defect chalcopyrite CoGa2S4 / r²SCAN+rVV10 (remark: without scattering by spins) / lattice thermal conductivity along the a axis at 300 K from the Boltzmann transport equation with r2SCAN 14.78 W/mK / κph(300 K) parallel to b from the Peierls–Boltzmann equation at the r²SCAN level 14.78 W/mK / lattice thermal conductivity along [001] at 300 K obtained by solving the BTE with r2SCAN force constants 18.72 W/mK / isotope-pure κph at T = 300 K, averaged over directions (BTE, r2SCAN) 16.37 W/mK / κL along the highest-κ direction at 300 K (r2SCAN, BTE) 18.72 W/mK
hexagonal GdInO3, U: 5, valence: 3 / r²SCAN+U, with Gd³⁺ and U = 5 eV / r2SCAN+U energy of the highest occupied 4f state -4.4 eV / position of the lowest unoccupied 4f level (r2SCAN+U) 7.3 eV
Cd5OS4 in I-4m2 / evGW0 / calculated bandgap 2.07 eV
Mn3FeRh2As3 in Amm2 / r²SCAN+DMFT at 600 K with a fixed double counting / resistivity change with the assumed scattering rate scaled by 0.1 2 % / DMFT power factor in the paramagnetic state at 600 K 0.4 μW/(cm K²) / electronic thermal conductivity at 600 K from DMFT 6.66 W/mK
(0001)-oriented Mn3Co3Ga2 surface in R3m / r²SCAN / γ_surf 2.11 J/m²
PbTe3 in P21/m / evGW0 / calculated bandgap 0.65 eV
HgBeTe2 in I-42d / r²SCAN+rVV10 / κL along the highest-κ direction at 300 K (r2SCAN, BTE) 1.75 W/mK / increase in lattice thermal conductivity on isotopic purification at 300 K (dispersion-corrected r2SCAN) 0.5 %
MgBr2 in P-3m1, temperature: 300 / Boltzmann equation in r²SCAN+U+rVV10 / average lattice thermal conductivity at 300 K (r2SCAN+U) 4.45 W/mK / r2SCAN+U BTE phonon thermal conductivity κph in the direction of poorest heat conduction at 300 K 0.95 W/mK / lattice thermal conductivity anisotropy κ_max/κ_min at 300 K (r2SCAN+U, BTE) 6.52 / mean relative phonon linewidth at 300 K (BTE, r2SCAN+U) 4.17 % / wave-like tunneling fraction of the lattice thermal conductivity at 300 K from the Boltzmann transport equation with r2SCAN+U 2.11 %
YAgTe2 in P-421m / ensemble Monte Carlo (on r²SCAN's valleys corrected by HSE06) / relative decrease in electron velocity between the peak-velocity field and twice that field 26 % / maximum electron drift velocity 0.57 10⁷ cm/s / field strength at which the electron drift velocity rises to 90% of its maximum 75 kV/cm / longitudinal electron mobility (∥ E, Monte Carlo) 83 cm² V⁻¹ s⁻¹ / electric field at peak electron drift velocity 110 kV/cm / average energy per electron in an electric field of 20 kV/cm 0.044 eV
Mg2V4O9 in Cc / r²SCAN+U / theoretical density 4.39 g/cm^3 / energy relative to competing phases 34 meV atom⁻¹
CrSnSe3 in R-3 / r²SCAN+rVV10 / calculated bandgap 0.49 eV
chalcopyrite MgSnAs2 / HSE06 with spin-orbit coupling where it matters, at 300 K / hole density-of-states effective mass (HSE06) 0.46 m_0
Gd2AsO5 in P-1, temperature: 300 / Boltzmann equation in the hybrid HSE06 / average phonon linewidth-to-frequency ratio at 300 K from the Boltzmann transport equation with HSE06 2.82 % / off-diagonal share of the lattice thermal conductivity at 300 K in an HSE06 BTE calculation 21.83 %
MgNi2F6 in P-31m / r²SCAN+U (remark: the magnetic order is undecided) / total magnetic moment per atom 0.00 μB per atom
Y3AgN in Imma, (112) surface / r²SCAN / γ_surf 1.29 J/m²
Zn3Ti2O7 in Cmc21 / r²SCAN / lattice thermal conductivity along the a axis at 300 K from the Boltzmann transport equation with r2SCAN 2.73 W/mK / κph(300 K) parallel to b from the Peierls–Boltzmann equation at the r²SCAN level 3.08 W/mK / lattice thermal conductivity along [001] at 300 K obtained by solving the BTE with r2SCAN force constants 3.00 W/mK / cutoff MFP giving half of the total lattice thermal conductivity at 300 K by the BTE with the r2SCAN meta-GGA 17.3 nm / isotope-pure κph at T = 300 K, averaged over directions (BTE, r2SCAN) 2.95 W/mK / 4ph scattering rate Γ_4ph normalised by the total rate for heat-carrying modes at 300 K (BTE with r2SCAN force constants) 10.4 %
ordered Ge0.25Si0.75O2 in P3221 / HSE06 / calculated bandgap 6.94 eV
Cu5Sn2Te7 in C2 / r²SCAN+rVV10, from the optical spectrum / intraband plasma energy ħω_p 2.37 eV
chalcopyrite AgAlTe2 / r²SCAN+rVV10, Reuss's bound at 300 K / bulk modulus in the Reuss approximation at T = 300 K from the r2SCAN meta-GGA 48.4 GPa
Sr5Nb4O15 in P-3c1 / HSE06 / total magnetic moment per atom 0.00 μB per atom
Bi2(SeO3)2(SeO4) in C2/c / r²SCAN+rVV10 / total magnetic moment per atom 0.00 μB per atom
Nb3AsTe3 in P63/m / r²SCAN / fraction of the positive contribution to thermal expansion canceled by modes with negative Grüneisen parameters at 300 K (r2SCAN) 0.00 % / orientationally averaged coefficient of linear thermal expansion αL at 300 K from fully quasiharmonic r²SCAN calculations 10.8 ppm/°C / thermal stress σth per kelvin on Si (α from r2SCAN) 1.17 MPa/K
SiBr2Cl in C2/m / phonons at Γ and the response to a field (r²SCAN+rVV10) / static dielectric constant used in AMSET 3.5 / effective PO phonon energy ħω_PO 41 meV
PrPtSn in P-62m / anisotropic Eliashberg theory in r²SCAN / superconducting transition temperature from anisotropic Eliashberg theory with the r2SCAN functional 0.0 K
Na6WP4 in P63mc / r²SCAN / ΔHf -0.55 eV per atom
KAlTiO4 in P31c, gap: own / MPB, on r²SCAN / shortest wavelength with anomalous dispersion in a waveguide 822 nm
Ca3GeN in Pm-3m / r²SCAN / theoretical density 3.12 g/cm^3 / energy relative to competing phases -2 meV atom⁻¹ / cohesive energy Ec 3.85 eV per atom / electronic DOS g(EF) 0.59 per eV per atom
VP2O7 in C2/c / r²SCAN+U (remark: the magnetic order is undecided) / total magnetic moment per atom 0.00 μB per atom
Hf3Ti2Al3 in P63/mcm, (11-22) surface / r²SCAN / work function φ 3.89 eV
Ta5N6 in P63/mcm / the Boltzmann equation for a metal (r²SCAN, scaled by Ziman's formula, with PBEsol's spin-orbit correction) / phonon contribution to the resistivity at 77 K from Ziman's formula with the r2SCAN functional and any spin-orbit coupling (SOC) correction 23.32 μΩ-cm
(010)-oriented Tm2CdPb3 surface in Cmmm / r²SCAN / γ_surf 0.66 J/m²
RbDy2Cl7 in Pnma / HSE06 (remark: 4f levels left out) / calculated minimum vertical gap between the valence and conduction bands 5.84 eV / calculated band-gap energy (incl. SOC) 5.79 eV